Simulation summary

Compound  Space group  Theory  Result
Na(ClO2)F2  Cmcm  DFT (r2SCAN)  m_h* (∥ a) 0.97 m_e; m_h* (∥ c) 28 m_e
Sr3Ni3Ga4  R3m  DFT (r2SCAN)  ⟨V_Bader⟩(Sr) 20.4 Å^3; ⟨V_Bader⟩(Ni) 18.0 Å^3; ⟨V_Bader⟩(Ga) 24.4 Å^3
C3N  Cmmm  r2SCAN+rVV10  lightness (L*) 46; redness (a*) 1; CIELAB b* 1; CIELAB chroma 1
BaIr4Bi12  Im-3  r2SCAN+rVV10  real dielectric function ε_1(633 nm) 6.9; imaginary part of the dielectric function at 633 nm 33